Formula	Space group	Case	Theory	Remark	Result
zinc-blende GaAs	F-43m	interstitial Ti, charge +1, 3 unpaired electrons, no free-carrier scattering, 1e20 defects/cm³	HSE06 (partly with r²SCAN force constants) + T-matrix and Boltzmann transport	the same calculation in r2SCAN missed its lab check on dopants that give free carriers; the defect's scattering is probably a little low; leaves out scattering by the defect's spin or reorientation	mean phonon-defect scattering rate (0.5 THz) 0.017 ns⁻¹; mean phonon-defect scattering rate (1 THz) 0.34 ns⁻¹; mean phonon-defect scattering rate (1.5 THz) 2.9 ns⁻¹; mean phonon-defect scattering rate (2 THz) 35 ns⁻¹; mean phonon-defect scattering rate (3 THz) 83 ns⁻¹; mean phonon-defect scattering rate (4 THz) 51 ns⁻¹
4H-SiC	-	Cd_{C} defect, 4H polytype, 1×10²⁰ cm⁻³ neutral defects on hexagonal C sites, 2 unpaired electrons each	HSE06 (partly with r²SCAN force constants) + T-matrix and Boltzmann transport	the same calculation in r2SCAN missed its lab check; leaves out scattering by the defect's spin or reorientation; from a small supercell, whose images affect the defect strongly	mean phonon-defect scattering rate (2 THz) 5.2 ns⁻¹; mean phonon-defect scattering rate (3 THz) 590 ns⁻¹; mean phonon-defect scattering rate (4 THz) 70 ns⁻¹; mean phonon-defect scattering rate (6 THz) 120 ns⁻¹; mean phonon-defect scattering rate (8 THz) 190 ns⁻¹; mean phonon-defect scattering rate (12 THz) 160 ns⁻¹
rhombohedral zinc indium gallium oxide (ZnInGaO4)	R3m	Hf_{Ga} defect, ordered model, q = +1, n_def = 1×10²⁰ cm⁻³, without phonon-carrier scattering	r²SCAN + T-matrix and Boltzmann transport	this method missed its lab check on dopants that give free carriers; the defect's scattering is probably a little low; the real, disordered material conducts heat much less well	mean phonon-defect scattering rate (1.5 THz) 2.9 ns⁻¹
zinc oxide (ZnO)	-	Mo_{Zn} defect, net charge +3, 1 unpaired e⁻, 1E20 defects/cc, free-carrier scattering omitted	r²SCAN + T-matrix and Boltzmann transport	this method missed its lab check on dopants that give free carriers; the defect's scattering is probably a little low; leaves out scattering by the defect's spin or reorientation	mean phonon-defect scattering rate (1.5 THz) 58 ns⁻¹; mean phonon-defect scattering rate (2 THz) 140 ns⁻¹; mean phonon-defect scattering rate (3 THz) 110 ns⁻¹; mean phonon-defect scattering rate (4 THz) 100 ns⁻¹
bixbyite In2O3	Ia-3	Bi_{In} defect, In(C2) site, q = +2, without phonon-carrier scattering, n_def = 1e20 cm⁻³	PBEsol (partly with r²SCAN force constants) + T-matrix and Boltzmann transport	the same calculation in r2SCAN missed its lab check on dopants that give free carriers; the defect's scattering is probably a little low	mean phonon-defect scattering rate (0.5 THz) 0.021 ns⁻¹; mean phonon-defect scattering rate (1 THz) 0.35 ns⁻¹; mean phonon-defect scattering rate (1.5 THz) 1.9 ns⁻¹; mean phonon-defect scattering rate (2 THz) 8.0 ns⁻¹; mean phonon-defect scattering rate (3 THz) 46 ns⁻¹; mean phonon-defect scattering rate (4 THz) 47 ns⁻¹
β-Si3N4	-	As_{N} defect, As at the 6h N site, relaxed off-centre, charge -2, free-carrier scattering excluded, defect density 1×10²⁰ cm⁻³	r²SCAN + T-matrix and Boltzmann transport	this method missed its lab check on dopants that give free carriers; the defect's scattering is probably a little low; this method makes the pure crystal's conductivity far too high	mean phonon-defect scattering rate (2 THz) 2.3 ns⁻¹; mean phonon-defect scattering rate (3 THz) 130 ns⁻¹; mean phonon-defect scattering rate (4 THz) 98 ns⁻¹; mean phonon-defect scattering rate (6 THz) 210 ns⁻¹; mean phonon-defect scattering rate (8 THz) 210 ns⁻¹; mean phonon-defect scattering rate (12 THz) 220 ns⁻¹
indium nitride (InN)	-	vanadium-on-indium substitution, charge state +2, free-carrier scattering neglected, defect concentration 1 × 10²⁰ cm⁻³	HSE06 (partly with r²SCAN force constants) + T-matrix and Boltzmann transport	the same calculation in r2SCAN missed its lab check on dopants that give free carriers; the defect's scattering is probably a little low; the change in the bonds probably reaches beyond the atoms calculated; from a small supercell, whose images affect the defect strongly	mean phonon-defect scattering rate (0.5 THz) 0.014 ns⁻¹; mean phonon-defect scattering rate (1 THz) 0.23 ns⁻¹; mean phonon-defect scattering rate (1.5 THz) 1.4 ns⁻¹; mean phonon-defect scattering rate (2 THz) 5.4 ns⁻¹; mean phonon-defect scattering rate (3 THz) 45 ns⁻¹; mean phonon-defect scattering rate (4 THz) 76 ns⁻¹
wurtzite BeO	P6_3mc	P_{Be} defect, charge state +1, free-carrier scattering neglected, defect concentration 1 × 10²⁰ cm⁻³	HSE06 (partly with r²SCAN force constants) + T-matrix and Boltzmann transport	the same calculation in r2SCAN missed its lab check on dopants that give free carriers; the defect's scattering is probably a little low; from a small supercell, whose images affect the defect strongly	mean phonon-defect scattering rate (3 THz) 430 ns⁻¹; mean phonon-defect scattering rate (4 THz) 260 ns⁻¹; mean phonon-defect scattering rate (6 THz) 90 ns⁻¹; mean phonon-defect scattering rate (8 THz) 120 ns⁻¹; mean phonon-defect scattering rate (12 THz) 160 ns⁻¹; mean phonon-defect scattering rate (16 THz) 190 ns⁻¹
gallium nitride (GaN)	-	Cr_{Ga} defect, neutral defect with 3 unpaired electrons, concentration 1 × 10²⁰ cm⁻³	r²SCAN + T-matrix and Boltzmann transport	this method missed its lab check; leaves out scattering by the defect's spin or reorientation	mean phonon-defect scattering rate (1 THz) 0.37 ns⁻¹; mean phonon-defect scattering rate (1.5 THz) 2.2 ns⁻¹; mean phonon-defect scattering rate (2 THz) 8.8 ns⁻¹; mean phonon-defect scattering rate (3 THz) 57 ns⁻¹; mean phonon-defect scattering rate (4 THz) 44 ns⁻¹; mean phonon-defect scattering rate (6 THz) 18 ns⁻¹
zinc selenide (ZnSe)	-	N_{Se} defect, charge state -1, free-carrier scattering neglected, defect concentration 1 × 10²⁰ cm⁻³	PBEsol (partly with r²SCAN force constants) + T-matrix and Boltzmann transport	the same calculation in r2SCAN missed its lab check on dopants that give free carriers; the defect's scattering is probably a little low	mean phonon-defect scattering rate (0.5 THz) 0.040 ns⁻¹; mean phonon-defect scattering rate (1 THz) 0.95 ns⁻¹; mean phonon-defect scattering rate (1.5 THz) 8.1 ns⁻¹; mean phonon-defect scattering rate (2 THz) 45 ns⁻¹; mean phonon-defect scattering rate (3 THz) 140 ns⁻¹
aluminum nitride (AlN)	-	Pt_{Al} defect, defect conc. 1E20/cm3, q = +1, 2 unpaired e⁻, excl. free-carrier scattering	PBEsol (partly with r²SCAN force constants) + T-matrix and Boltzmann transport	the same calculation in r2SCAN missed its lab check on dopants that give free carriers; the defect's scattering is probably a little low; leaves out scattering by the defect's spin or reorientation	mean phonon-defect scattering rate (2 THz) 280 ns⁻¹; mean phonon-defect scattering rate (3 THz) 130 ns⁻¹; mean phonon-defect scattering rate (4 THz) 53 ns⁻¹; mean phonon-defect scattering rate (6 THz) 87 ns⁻¹; mean phonon-defect scattering rate (8 THz) 110 ns⁻¹; mean phonon-defect scattering rate (12 THz) 140 ns⁻¹